First-principles data

crystal  space group  functional  c$_{33}$ [GPa]  c$_{44}$ [GPa]  ν$_{H}$  longitudinal acoustic velocity (polycrystalline average) [km/s]  polycrystalline transverse sound velocity [km/s]  θ$_{D}$^el [K]
strontium indium silicide (Sr$_{2}$In$_{6}$Si)  P$\bar{3}$m1, trigonal  r2SCAN  70.28  20.51  0.299  3.373  1.806  199.7